DFT results

Task: estimate the DFT-r2SCAN result for Au1 In1 La2 (P4/mmm, #123).
Answer: theoretical density 8.49 g/cm^3, cohesive energy 4.15 eV atom⁻¹ and electronic DOS g(E_F) 0.83 per eV per atom